Simulation summary

CsKBr2 (No. 166) / PET-MAD-S 1.6 (machine-learned potential) / VRH shear modulus G: 7.17 GPa / E_Hill: 18.05 GPa / stiffness matrix element C11: 20.49 GPa / stiffness matrix element C12: 5.88 GPa / stiffness matrix element C13: 9.92 GPa / stiffness matrix element C33: 20.67 GPa
TaTi2Mo5 (No. 139) / EAM (force field) / VRH shear modulus G: 94.78 GPa / E_Hill: 246.9 GPa / stiffness matrix element C11: 313.1 GPa / stiffness matrix element C12: 155.0 GPa / stiffness matrix element C13: 152.2 GPa / stiffness matrix element C33: 332.8 GPa